ThAl₂ (Fd3̄m, cubic), Ni substitutional on Al, sublattice concentration 1/16 by DFT (LDA) → density of electronic states g(E) within roughly 0.4 eV on either side of the Fermi level 0.866 states/eV per atom
CuZr₂(001) (I4/mmm, tetragonal), t_film = 11.0 Å by SevenNet-0 (machine-learned potential) → surface energy 1.8 J m⁻²
Cd4ZnS2Se3 (Imm2) by optB88-vdW (remark: doubtful: it includes the strain energy of another functional's geometry) → ΔEf -0.7 eV/atom
GaAlB2N4 (P3m1), (11-20) surface, 7.2 Å film by MACE-MPA-0 (machine-learned potential) → surface energy 0.5 J m⁻²